Simulation summary

| Compound | Symmetry | System | Theory | Result |
|---|---|---|---|---|
| TiAuAl | I4mm, No. 107 | - | PBEsol | density of states within about 0.2 eV of the Fermi level 0.547 states/eV per atom; mean Fermi velocity 3.969 10⁵ m/s |
| Ga₄Fe₄N | I4/mmm, No. 139 | - | r²SCAN | calculated band gap 0.0 eV |
| Ru2CoNi2Al5 | P4mm | (110) surface, 8.3 Å film | r²SCAN | surface energy 2.1 J/m2 |
| Ga5As2Sb3 | I-4m2 | (100) surface, 6.3 Å film | PBEsol | electron affinity 4.6 eV |